Simulation summary

Calculations on a silver substitutional on copper (site 3 of 3) in η2-AlCu (1 out of 15) with PBEsol yield a lattice constant a of 12.00 Å, a lattice constant b of 4.080 Å, a lattice constant c of 6.881 Å, a mean distance from the doped site to its 11 nearest neighbours of 2.647 Å and a change in volume per atom of 1.727 %.

Calculations on the (110) surface of HfZr2N3 [I4/mmm] (6.8 Å film) with PET-MAD-S 1.6 (machine-learned potential) yield a surface energy of 1.45 J/m².

With r2SCAN, we obtain for a (010)-oriented PtNiGeSi surface [P21/m, no. 11] (3.5 Å thick) a surface energy of 1.15 J/m².

Calculations on a (10-10)-oriented VMoN2 surface [P-3m1, no. 164] (9.6 Å thick) with r2SCAN (remark: doubtful: it includes the strain energy of another functional's geometry) yield a surface energy of 2.30 J/m².

Calculations on a neutral cesium monovacancy (site 2 of 2) in Cs3P2Cl9 [P-3m1, no. 164] (28-atom simulation cell, with respect to the elemental phases) with vdW-DF-C09 (remark: doubtful: it includes the strain energy of another functional's geometry) yield a defect formation energy of 5.56 eV.

With HSE06, we obtain for a sheet of Sb2SeTe2 (remark: doubtful) an ionization potential of 5.44 eV.

Calculations on LiNbO3-type nickel(II) titanate with rigid-ion Morse (force field) (remark: not the ground state) yield a highest zone-centre vibration of the computed cell of 820.4 cm⁻¹.

Calculations on a nitrogen substitutional on silicon (next to 1 C) in Si7C [P-43m, no. 215] (1 out of 28) with GFN1-xTB (tight binding) yield a density of states within about 0.4 eV of the Fermi level of 0.219 states/eV per atom.

With MACE-MPA-0 (machine-learned potential), we obtain for Janus PtSSe (remark: doubtful: it includes the strain energy of another functional's geometry) an energy of formation of -0.31 eV per atom.

With PBE, we obtain for the (100) surface of ZrFePdSi2 [I-4m2] (5.8 Å film) (remark: doubtful) a surface energy of 2.09 J/m².

Calculations on a (110)-oriented L10 iron platinum surface [P4/mmm, no. 123] (9.5 Å thick) with PBEsol yield a mean distance to the nearest neighbour of 2.618 Å, a distance between the film's outermost nuclei of 7.539 Å and a shortest distance between two atoms of 2.607 Å.

Calculations on FeWCoNi [Cmme, no. 67] with MACE-MPA-0 (machine-learned potential) yield a bulk modulus of 244 GPa.

Calculations on a zirconium substitutional on titanium in TiTaRu2 [P4/mmm, no. 123] (1 out of 8) with revTPSS (remark: doubtful: it includes the strain energy of another functional's geometry) yield a substitution energy of 0.51 eV.

With revPBE+D3(BJ), we obtain for the (001) surface of Cu2Zn [Cmcm] (7.4 Å film) (remark: doubtful) a density of states within about 0.2 eV of the Fermi level of 0.295 states/eV per atom.

Calculations on a manganese substitutional on copper in 2H delafossite copper gallium oxide (1 out of 8) with PBE yield a lattice constant a of 3.015 Å, a lattice constant c of 11.62 Å, a mean distance from the doped site to its 2 nearest neighbours of 1.903 Å and a change in volume per atom of 0.586 %.

Calculations on a (010)-oriented TiVO4 surface [Cmmm, no. 65] (13.2 Å thick) with PW91 yield a work function of 5.47 eV.